We ran HSE06-D3//r²SCAN+rVV10 on CoCp(CO)2 adsorbed on hydroxylated monoclinic ZrO2(-111), with 4.5 bridging OH per nm² (coverage 0.75 per nm², intact) (remark: not checked against measurements) and found that its E_ad (negative values indicate attraction to the surface) is -0.99 eV. We ran LDA on wurtzite GaN with B on 20.8% of the cation sites (stress-free, one quasi-random Ga38B10N48 cell, uniform polarization reversal through the layered hexagonal structure) and found that its spontaneous polarisation along c, taken as half the switched charge is 147.6 μC/cm².